[HSE06] theta-aluminum(III) oxide, silicon–hydrogen defect pair (Si_Al–H_i), charge +1, spin 1/2, on the Al site with 4 O at a mean 1.77 Å, about C1 symmetry, nucleus: O with 1 Si at 1.66 Å and 2 Al at 1.91 to 1.96 Å, 2.16 Å from the atom with the most spin (remark: this charge is never the stable one): smallest-magnitude principal value of the ¹⁷O hyperfine tensor = -43.6 MHz, intermediate-magnitude principal value of the ¹⁷O hyperfine tensor = -43.8 MHz, largest-magnitude principal value of the ¹⁷O hyperfine tensor = -73.8 MHz, core contribution to the ¹⁷O Fermi contact term = 7.16 MHz
[HSE06] cubic diamond (carbon), magnesium–oxygen defect pair (Mg_C–O_C), charge +1, spin 3/2, about Cs symmetry, nucleus: C with 3 C at 1.47 to 1.51 Å and 1 Mg at 1.87 Å, 3.27 Å from the atom with the most spin, mean of 2 alike (remark: the ground state is unsure): isotropic HFCC for ¹³C = 23.1 MHz, b(¹³C) (where A∥ = a + 2b) = 18.7 MHz, atomic spin population (Voronoi partitioning) = 0.453 electrons, site-projected net spin of s character (PAW sphere) = 0.020 electrons, net p-electron spin within the atom's projector augmented-wave sphere = 0.301 electrons
[HSE06 ΔSCF on r2SCAN geometries] amorphous oxide of Ga and Zn in the atomic ratio 1:2, metal with a share of the trapped electrons at an O vacancy holding one H (charge -1; with two electrons trapped on metals) (remark: not checked against measurements; a learned potential made the glass; without the cell's charged background, about 0.2 eV higher per unit of positive charge; some sites may ionize in a larger cell; some sites include a lasting rearrangement of the glass; most sites are probably less stable than at charge +1): Zn 2p XPS binding-energy shift from the element's average in the defect-free film (mean over the 3 sites 2-fold coordinated by O) = 0.11 eV, Zn 2p XPS binding-energy shift from the element's average in the defect-free film (mean over the 21 sites 3-fold coordinated by O) = -0.22 eV
[DD-PBE0 on HSE06 geometries] ferroelectric orthorhombic hafnium(IV) oxide, silicon–silicon defect pair (Si_Hf–Si_Hf), charge -1, spin 1/2, about C1 symmetry, nucleus: O with 1 Si at 1.67 Å and 2 Hf at 2.05 to 2.24 Å, 1.67 Å from the atom with the most spin (remark: this charge is never the stable one; the electron may be partly the host's own; the sign means little, as η is near 1): ¹⁷O quadrupole coupling constant = 3.56 MHz
[rev-vdW-DF2] the reaction HF* → F* + H* on Rh(100) (remark: not checked against measurements): energy change of the surface reaction, each species adsorbed on its own = -0.45 eV
[optB86b-vdW on r2SCAN geometries] ruthenium monoaluminide (RuAl) (Pm-3m), osmium replacing ruthenium (remark: not checked against measurements): heat of solution of osmium (references: bulk Os and bulk Ru) = 0.53 eV
[HSE06 on r2SCAN geometries] amorphous In-Ga oxide (In:Ga = 3:1), In atom (bonded to 5 O at 2.04 to 2.19 Å), defect-free, quenched sample 5 (remark: such values missed their lab check, which had only other elements; a learned potential made the glass; the sign means little, as η is near 1): ¹¹⁵In nuclear quadrupole coupling constant (C_Q) = 192 MHz
[rev-vdW-DF2] the transition state for diffusion of N into the Ni/Si-terminated NiSi(010) surface, axes b < a < c, 1.7 N atoms/nm², between its most stable site on the surface and that up to 2.15 Å deep (remark: a whole plane shifted sideways, so it may depend on the slab's size): perpendicular height of nitrogen measured from the outermost atoms of the clean surface = -0.29 Å, distance from the nitrogen atom to its nearest silicon neighbor = 1.74 Å, distance from the nitrogen atom to its nearest nickel neighbor = 1.99 Å, q_Bader(N) = -1.78 e
[rev-vdW-DF2] atomic H on the (111) facet of Al3Sc with mixed Al/Sc termination in the presence of 3.0 Cp ligands per square nanometre, A = 2.03 nm² (remark: the surface itself rearranges; may include a further rebuilding of the surface): smallest bond length between H of the adsorbate and Al of the surface = 1.90 Å, smallest bond length between H of the adsorbate and Sc of the surface = 2.04 Å
[HSE06 + one-dimensional multiphonon theory] bixbyite diindium trioxide (Ia-3), gallium–vacancy defect pair (Ga_In–V_In), on In bonded to 6 O at 2.19 Å on average and In bonded to 6 O at 2.19 Å on average, magnetization 1 μB per cell at charge -2 and 0 μB per cell at charge -3, not the lowest-energy form at charge -3 (remark: one charge is never the lowest (negative U); the carrier changes its orbital on the way; such values missed their lab check badly, and real capture can be far faster): electron capture cross-section σn at 300 K via direct multiphonon emission, defect charge q = -2 before capture = 2.4e-18 cm², electron capture cross-section σn at 150 K via direct multiphonon emission, defect charge q = -2 before capture = 2e-20 cm², electron capture cross-section σn at 450 K via direct multiphonon emission, defect charge q = -2 before capture = 2e-17 cm², direct multiphonon electron capture coefficient at 300 K for the defect in charge state -2 = 6.1e-11 cm³/s, Ea of the electron capture cross section around 300 K, defect initially in charge state -2 = 0.15 eV
[PBEsol on HSE06 geometries] wurtzite GaN (P63mc), Al on Ga's site next to B on Ga's site, charge +1, spin 1/2, about Cs symmetry, nucleus: N with 1 Al at 1.89 Å and 3 Ga at 1.95 to 1.96 Å, 2.89 Å from the atom with the most spin: isotropic hyperfine parameter A_iso of ¹⁴N = 3.10 MHz, ¹⁴N anisotropic hyperfine constant b (A∥ = a + 2b) = 2.79 MHz, ¹⁴N nuclear quadrupole coupling constant = -0.72 MHz, atomic spin population (Voronoi partitioning) = 0.051 electrons
[RPBE//rev-vdW-DF2] atomic H adsorbed on Al-terminated γ-TiAl(110) precovered with 4.4 Al(CH3) per nm², A = 1.37 nm² (remark: the same calculation in rev-vdW-DF2 missed its lab check on clean surfaces): formation energy relative to H2(g) = 0.18 eV, ΔE_ads relative to the clean surface (positive = weaker adsorption) = 0.59 eV